r2SCAN predicts that Y3CuAg [Cmcm] has an average volume per atom of 25 Å3/atom. r2SCAN gives WMoCo [Fddd] an average volume per atom of 14 Å3/atom.